Calculated properties

beta-Si3N4, interstitial Ar by HSE06 (remark: a lower state may be missing; this method missed its lab check) -> single stable charge state of the dopant 0.00 e
rhombohedral TiBaO3, Sr atom occupying a Ba lattice site by r²SCAN with HSE06 band edges (remark: a further charge may be stable) -> single stable charge state of the dopant 0.00 e
Al3YN4 (Cm, #8), La atom occupying an Al lattice site, an ordered alloy, on the 2a site with 4 N neighbours at a mean 1.96 Å by r²SCAN with HSE06 band edges -> single stable charge state of the dopant 0.00 e
zinc-blende GaSb, Er atom occupying a Ga lattice site by r²SCAN+rVV10 with HSE06 band edges -> single stable charge state of the dopant 0.00 e
wurtzite InN (P63mc), P on N's site by r²SCAN with HSE06 band edges (remark: this method missed its lab check) -> single stable charge state of the dopant 0.00 e
orthorhombic Ta3N5, Sb atom occupying a Ta lattice site, on the 8f site with 6 N neighbours at a mean 2.09 Å by r²SCAN with HSE06 band edges -> single stable charge state of the dopant 0.00 e
3C-SiC (F-43m, #216), interstitial O by HSE06 (remark: a further charge may be stable; a lower state may be missing; this method missed its lab check) -> single stable charge state of the dopant 0.00 e
zinc-blende GeSi (F-43m), interstitial Ru by DD-RSH-CAM (remark: a lower state may be missing; this method missed its lab check) -> single stable charge state of the dopant 0.00 e
fluorite CeO2, As atom occupying a Ce lattice site by r²SCAN with HSE06 band edges (remark: a further charge may be stable; this method missed its lab check) -> single stable charge state of the dopant 1 e
wurtzite AlN, Sc atom occupying an Al lattice site by HSE06 -> single stable charge state of the dopant 0.00 e
alpha-GeTe (R3m, #160), interstitial Pd by HSE06 (remark: a lower state may be missing; a further charge may be stable; this method missed its lab check) -> single stable charge state of the dopant 0.00 e
YAG (Y3Al5O12) (Ia-3d), Er on Y's site by r²SCAN with HSE06 band edges -> single stable charge state of the dopant 0.00 e
zinc-blende BP (F-43m), Al on B's site by DD-RSH-CAM -> single stable charge state of the dopant 0.00 e
CuAu-ordered AlGaAs2 (P-4m2, #115), Y atom occupying a Ga lattice site, an ordered alloy by HSE06 -> single stable charge state of the dopant 0.00 e
diamond cubic Si, substitutional Ti atom by DD-RSH-CAM (remark: this method missed its lab check) -> single stable charge state of the dopant 0.00 e
α-SnO, Cr atom occupying a Sn lattice site by HSE06 (remark: a further charge may be stable; this method missed its lab check) -> single stable charge state of the dopant 0.00 e